{"formula": "AlInPSb", "sg": "P3m1, #156", "xc": "DFT-LDA", "formation energy per atom [eV/atom]": -0.16}
{"formula": "orthorhombic TiBaO3", "xc": "DFT-LDA", "formation energy per atom [eV/atom]": -3.69, "measured": "TiBaO3 (P4mm): formation enthalpy = -1659.8 kJ/mol (298 K)"}